First-principles data

Cs2ZnZr2F12·6H2O [P2_1/c] by r²SCAN → Bader volume averaged over Cs sites 35.3 Å^3, Bader volume averaged over Zn sites 8.9 Å^3, Bader volume averaged over Zr sites 9.5 Å^3, Bader volume averaged over O sites 17.9 Å^3, Bader volume averaged over H sites 1.8 Å^3, Bader volume averaged over F sites 16.0 Å^3
Co3Cr2Ni3 [Pmmm] by r²SCAN → Bader volume averaged over Cr sites 9.8 Å^3, Bader volume averaged over Co sites 11.4 Å^3, Bader volume averaged over Ni sites 11.6 Å^3
FrSeTe3 [P-1] by r2SCAN+rVV10 → Bader volume averaged over Fr sites 43.6 Å^3, Bader volume averaged over Te sites 41.1 Å^3, Bader volume averaged over Se sites 34.8 Å^3
CaLaBiFeO6 [Pc] by r2SCAN+U → Bader volume averaged over Ca sites 12.1 Å^3, Bader volume averaged over La sites 18.0 Å^3, Bader volume averaged over Bi sites 14.7 Å^3, Bader volume averaged over Fe sites 7.6 Å^3, Bader volume averaged over O sites 13.6 Å^3
CrB-type BTa by r²SCAN → Bader volume averaged over Ta sites 12.9 Å^3, Bader volume averaged over B sites 9.6 Å^3
NiPtRh6 [P4/mmm] by r²SCAN → Bader volume averaged over Ni sites 10.4 Å^3, Bader volume averaged over Rh sites 13.9 Å^3, Bader volume averaged over Pt sites 15.7 Å^3
Ca10O26P6 [P-3] by r²SCAN → Bader volume averaged over Ca sites 11.9 Å^3, Bader volume averaged over P sites 2.7 Å^3, Bader volume averaged over O sites 14.7 Å^3
BaCs2O7Pa2 [I4/mmm] by r²SCAN → Bader volume averaged over Cs sites 35.0 Å^3, Bader volume averaged over Ba sites 23.7 Å^3, Bader volume averaged over Pa sites 15.7 Å^3, Bader volume averaged over O sites 15.8 Å^3
CrS6Ta2 [C2/m] by r2SCAN+rVV10 → Bader volume averaged over Cr sites 12.9 Å^3, Bader volume averaged over Ta sites 11.8 Å^3, Bader volume averaged over S sites 23.4 Å^3
As4Na8Ti [Fd-3m] by r²SCAN → Bader volume averaged over Na sites 11.2 Å^3, Bader volume averaged over Ti sites 11.9 Å^3, Bader volume averaged over As sites 54.8 Å^3
Mn5S6 [P-31c] by r²SCAN → Bader volume averaged over Mn sites 10.6 Å^3, Bader volume averaged over S sites 23.6 Å^3
Bi4Pd2Sr3 [C2/m] by r2SCAN+rVV10 → Bader volume averaged over Sr sites 21.1 Å^3, Bader volume averaged over Pd sites 28.3 Å^3, Bader volume averaged over Bi sites 39.2 Å^3
Cu8Ni4Sc [I4/mmm] by r²SCAN → Bader volume averaged over Sc sites 11.0 Å^3, Bader volume averaged over Ni sites 11.8 Å^3, Bader volume averaged over Cu sites 12.4 Å^3
YAuAl2 [Cmcm] by r²SCAN → Bader volume averaged over Y sites 15.8 Å^3, Bader volume averaged over Au sites 33.5 Å^3, Bader volume averaged over Al sites 13.9 Å^3
Ca2Ga4Mg3 [Cmce] by r²SCAN → Bader volume averaged over Ca sites 15.5 Å^3, Bader volume averaged over Mg sites 8.4 Å^3, Bader volume averaged over Ga sites 35.3 Å^3
Ag3S8SnY3 [R-3m] by r²SCAN → Bader volume averaged over Ag sites 19.0 Å^3, Bader volume averaged over Y sites 14.5 Å^3, Bader volume averaged over Sn sites 14.6 Å^3, Bader volume averaged over S sites 27.8 Å^3